## reduced-density amorphous InGaZnO4 (ρ = 4.75 g cm⁻³), In atom (bonded to 5 O at 2.04 to 2.27 Å), defect-free, melt-quenched sample 3
HSE06 on r2SCAN geometries results
remark: such values missed their lab check, which had only other elements; a learned potential made the glass
¹¹⁵In quadrupolar coupling constant C_Q: -146 MHz